| formula | symmetry | case | method | result |
|---|---|---|---|---|
| chromium(III) oxide chloride | Pmmn | free-standing 2D crystal, 2-layer | r2SCAN meta-GGA | magnetic moment per atom 1.00 μB per atom |
| PdPtIn2 | P4/mmm | - | r²SCAN-L | electronic DOS in a window of about ±0.4 eV centered on the Fermi energy 0.352 states/eV per atom; ΔE_mix vs. Pm3̄m PdIn and Pm3̄m PtIn -6.824 meV/atom |